First-principles data

According to r²SCAN+rVV10, amorphous InGaZnO4 bearing 6.9 OH per nm², with adsorbed InCl3 (molecular adsorption, coverage 0.86 nm⁻²) (remark: partly dissociated, with a bond stretched by over 18%; one small patch, and a learned potential made the glass; the surface is metastable, as it has a lower form; a bond of the surface opens) has a shortest bond from adsorbate Cl to surface In of 2.50 Å, a shortest bond from adsorbate In to surface O of 2.07 Å, a shortest hydrogen bond (O-H···Cl, from the surface's H to the acceptor) of 2.32 Å and a largest change in In-Cl bond length on adsorption of 0.456 Å.